Calculated properties

MnSe (P63/mmc); GGA-PBEsol; a-axis lattice constant 3.677 Å; unit cell dimension c 6.035 Å; ρ 6.292 g cm⁻³; mean nearest-neighbour (NN) spacing 2.605 Å; vs experimental value: a = 3.87, c = 6.3 Å (NiAs type, powder, 4.2 K, neutron diffraction); MnSe (Fm-3m): density 5.55 g/cm³ (288 K)